Calculated properties

HISS predicts that a sheet of AgC4N3 in Ima2 (1 layer) has an electron affinity of 1.58 eV.

r2SCAN gives Al4InN2P3 in R3m, No. 160 (remark: doubtful: the gap is so narrow that the bands may be inverted) a mean electron effective mass of 0.14 m_e.

PBEsol predicts that ZnPt4Fe in P4/mmm, No. 123 has a transverse speed of sound in a polycrystal of 2.239 km/s and an elastic Debye temperature of 309.5 K.

r2SCAN+rVV10 gives Pt2Se3S in P-3m1, No. 164 a density of states within about 0.4 eV of the Fermi level of 0.152 states/eV per atom.

r2SCAN predicts that Cr substituting for Cu in delafossite CuGaO2 in R-3m (25% Cr) has a net spin moment of the cell of 4.984 μB.

r2SCAN+rVV10 gives the (001) surface of CrB4 in Pnnm (4.2 Å film) a surface energy of 3.53 J/m2.

SevenNet-0 (machine-learned potential) predicts that Zn3MgBa4Ge4 in Imm2, No. 44 has a formation energy of -0.53 eV/atom.

PET-OMat-S (machine-learned potential) gives Cr8Mo in I4/mmm, No. 139 a formation energy of 0.04 eV/atom.

PBEsol predicts that PtCoZr4 in P4/mcc, No. 124 (remark: without LO-TO splitting) has a highest zone-center phonon frequency of 220 cm-1.

PBEsol gives a neutral fluorine interstitial in AlIn2Sb3 in Pmmn, No. 59 (24-atom simulation cell) a density of states within about 0.4 eV of the Fermi level of 0.370 states/eV per atom.

r2SCAN gives the (11-20) face of GaInP2 in P3m1, No. 156 (t_film = 4.0 Å) a mean distance to the nearest neighbour of 2.338 Å, a distance between the film's outermost nuclei of 2.600 Å and a shortest distance between two atoms of 2.286 Å.

LDA predicts that the (001) face of SnInCu2 in Pmmn, No. 59 (t_film = 14.2 Å) has a computed band gap of 0.00 eV.

HSEsol predicts that the (100) surface of Ru2Rh3Pt4 in C2/m (5.5 Å film) has a work function of 5.12 eV.

PBEsol predicts that the (010) face of SnAg2Se3 in Imm2, No. 44 (t_film = 12.6 Å) has an electron affinity of 4.91 eV.

vdW-DF2 gives the (10-10) surface of Cs2SnCl6 in P-3m1 (12.5 Å film) an ionization energy of 6.66 eV.

r2SCAN gives the (010) face of Co2Sc3Si4 in C2/m, No. 12 (t_film = 5.8 Å) a work function of 4.20 eV.

PBEsol+DMFT predicts that the (010) surface of MnCoB2 in Pmc21 (11.9 Å film) has a largest lasting moment of a d shell in the paramagnet of 3.575 μB and a largest instantaneous moment of a d shell of 3.734 μB.

PBEsol gives a neutral Pd-on-Fe antisite in Fe4RhPd4 in I4/mmm (27-atom cell) a density of states within about 0.4 eV of the Fermi level of 0.980 states/eV per atom, a spin polarisation near the Fermi level of -37.55 %, a net spin moment of the cell of 37.99 μB and a largest spin moment on one atom of 3.012 μB.

MS-PBEl predicts that a bismuth-on-antimony substitution in Pd2SbTe3 in P-3, No. 147 (1 in every 6 substituted) has a density of states within about 0.4 eV of the Fermi level of 0.465 states/eV per atom.

LDA gives a neutral selenium monovacancy (site 3 of 4) in ZnCdSSe in R3m, No. 160 (vs. pure elements, 48 atoms/cell) (remark: doubtful: it includes the strain energy of another functional's geometry) a formation energy of 2.46 eV.

r2SCAN gives Nb12Ti2Ta in I4/m, No. 87 a density of states within about 0.4 eV of the Fermi level of 1.399 states/eV per atom and an energy of mixing from TiNb4 and TaNb4 in the I4/m structure of 0.877 meV/atom.

PBEsol gives the (110) surface of Gd3CuO6 in P-1 (5.9 Å film) an ionization energy of 5.45 eV.

r2SCAN gives Cu4CsSe3 in P4/mmm, No. 123 a density of states within about 0.4 eV of the Fermi level of 0.493 states/eV per atom.

HSE06 gives a tungsten-on-titanium substitution in Al2Ti in I4_1/amd, No. 141 (1 in every 8 substituted) a substitution energy of 1.53 eV.

HSE06 gives a film with its surfaces parallel to the (0001) planes of Cu2IrMg4 (ca. 14 Å thick, in the ordered crystal's own setting, outermost Mg sites occupied by Cd) a density of states within about 0.2 eV of the Fermi level of 0.477 states/eV per atom.

r2SCAN gives the (10-11) face of Fe7W6 in R-3m, No. 166 (t_film = 12.0 Å) a net magnetic moment of 1.30 μB/atom.

PBEsol predicts that a sodium-on-aluminum substitution in D0c AlPt3 (1 in every 8 substituted) has a substitution energy of 2.87 eV.

HSE06 predicts that Zn substituting for Au in Au in Im-3m (1 in 54) (remark: doubtful) has a density of states within about 0.4 eV of the Fermi level of 0.268 states/eV per atom.

optB88-vdW gives the (11-20) surface of SrPd2In in P63/mmc (9.2 Å film) (remark: doubtful: it includes the strain energy of another functional's geometry) a surface energy of 0.99 J/m2.

HLE16 gives the (010) face of Y4N2Te3 in C2/m, No. 12 (t_film = 4.0 Å) an electron affinity of 3.72 eV.

r2SCAN+rVV10 gives Bi2Ba5O2 in P4/mmm, No. 123 a computed widest gap near the Fermi level of 0.499 eV and a computed gap between filled and empty levels of 0.499 eV.

r2SCAN predicts that a carbon-on-nitrogen substitution (next to 1 Mo and 5 Nb) in MoNb3N4 in Amm2, No. 38 (12.5% C substitution) has a lattice constant a of 2.944 Å, a lattice constant b of 5.715 Å, a lattice constant c of 10.19 Å, a mean distance from the doped site to its 6 nearest neighbours of 2.217 Å and a change in volume per atom of 0.496 %.